Computed values

When TeO2 in #2 is calculated with r²SCAN+rVV10, the occupation n_5s per Te atom is 1.5, the Te 5s-band center vs. VBM (occupied states) is -8.45 eV, the occupation n_5p per Te atom is 1.8, the Te 5p-band center vs. VBM (occupied states) is -4.64 eV, the occupation n_2p per O atom is 5.0 and the O 2p-band center vs. VBM (occupied states) is -3.15 eV.